{"compound": "Cu4Al4RhAg", "space_group": "P4/m, #83", "method": "r²SCAN", "remark": "doubtful: it includes the strain energy of another functional's geometry", "enthalpy of mixing ΔH_mix from the P4/m end members RhAl2Cu2 and AgAl2Cu2 [meV atom⁻¹]": -100.7}